Computed values

GeCr2VSe6 in R3, neutral V vacancy, 40-atom cell, from the pure elements by HSE (remark: doubtful: it includes the strain energy of another functional's geometry) => formation energy 3.04 eV
SnAs, (100)-oriented film, about 8 Å thick by r²SCAN => work function 4.62 eV
LaCr2P2 in #139, (101) face, 10.7 Å film by r²SCAN => density of states within about 0.2 eV of the Fermi level 0.604 states/eV per atom, spin polarisation near the Fermi level -12.07 %, largest spin moment on one atom 3.462 μB
SrRuOsO6 in #149, (11-20) face, 7.9 Å film by HSE (remark: doubtful) => largest spin moment on one atom 1.057 μB
FrK2CrO4 in #121 by r2SCAN+rVV10 => largest spin moment on one atom 0.806 μB
MnRuNiGa in #216, neutral Ru_{Ga}, 32-atom cell by r²SCAN => mean outward shift of the defect site's first shell of neighbours -0.006 Å, largest shift of a host atom 0.028 Å
CeCr2CSi2 in P4/mmm, neutral C-on-Si antisite, 24-atom cell by HSE03 => density of states within about 0.4 eV of the Fermi level 0.669 states/eV per atom
Zr3Ti3GaSb2 in #189 by GGA-PBEsol => bulk modulus 127 GPa
PtSe2Br2 in #12, 2D slab, 1 layer by PET-OMat-S (machine-learned potential) (remark: doubtful: it includes the strain energy of another functional's geometry) => formation energy -0.39 eV per atom
Ir4Cu in I4/m, (101) surface, 6.4 Å film by r²SCAN => mean distance to the nearest neighbour 2.523 Å, distance between the film's outermost nuclei 5.394 Å, shortest distance between two atoms 2.490 Å
Cd4Sn2SeS7 in #6 by GGA-PBEsol => hole mass (harmonic mean over directions) 0.449 m_e, energy of mixing from Cd2SnSe4 and Cd2SnS4 in the I-42m structure 1.153 meV/atom
Hf5NbFe4 in #123, (101) face, 9.2 Å film by r²SCAN => density of states within about 0.2 eV of the Fermi level 0.827 states/eV per atom, spin polarisation near the Fermi level -10.76 %, largest spin moment on one atom 2.779 μB
WMo2STe4Se in #8 by r2SCAN+rVV10 => mean distance from Se to its 3 nearest neighbours 2.542 Å, mean distance from Te to its 3 nearest neighbours 2.720 Å
Be2Cd2Sn3PbAs8 in #5 by r²SCAN => density 5.723 g/cm³, mean distance to the nearest neighbour 2.421 Å, lattice constant a 8.304 Å, lattice constant b 11.82 Å, lattice constant c 8.307 Å, β of the conventional cell 90.02 °
Zr4AuGe in #124, Bi_{Ge}, 1 in 4 by r²SCAN => substitution energy 1.48 eV
Mg5AuZn2 in #140, Hg_{Au}, 12.5% Hg by GGA-PBEsol => density of states within about 0.4 eV of the Fermi level 0.324 states/eV per atom
Nb2Se3 in #156, 2D slab, 2 layers by rMS-RPBEl (remark: doubtful) => work function 5.04 eV
LaCoNiP2 in #119, (100) face, 5.7 Å film by PET-OMat-S (machine-learned potential) => surface energy 1.17 J/m²
Sc2AlNbO7 in Cm, (010) surface, 8.9 Å film by SevenNet-l3i5 (machine-learned potential) => surface energy 1.09 J/m²
WGe2 in I4/mmm, Pb substituting for W, 20% Pb by LDA => density of states within about 0.4 eV of the Fermi level 0.380 states/eV per atom
Si4As3NO2 in #1 by TM => onset of strong absorption (10 per μm) 2.554 eV, reflectance at 589 nm 28.96 %, refractive index at 589 nm 3.318, extinction coefficient at 589 nm 0.191, refractive index at 193 nm 1.818, extinction coefficient at 193 nm 1.896
CrRuPt4 in #38 by r²SCAN (remark: doubtful) => density 17.33 g/cm³, mean distance to the nearest neighbour 2.732 Å, lattice constant a 4.526 Å, lattice constant b 8.298 Å, lattice constant c 4.762 Å, mean distance from Ru to its 12 nearest neighbours 2.756 Å
BaRh2In in #194, (10-10) face, 12.0 Å film by PET-OMat-S (machine-learned potential) => surface energy 1.14 J/m²
Ti2MoPd in #225, neutral Mo_{Pd}, 32-atom cell by HSE => density of states within about 0.4 eV of the Fermi level 0.519 states/eV per atom